When ZrMoO4 [P21/c] is calculated with r2SCAN, the volume is 11.6 Å³/atom.
When WMn₂B₄ [Imm2] is calculated with r2SCAN, the volume is 8.9 Å³/atom.
We ran r2SCAN on MnAlSi [I4mm] and found that its volume is 11.9 Å³/atom.
We ran r²SCAN+rVV10 on Mo₅NiP₂ [Fmmm] and found that its volume is 13.6 Å³/atom.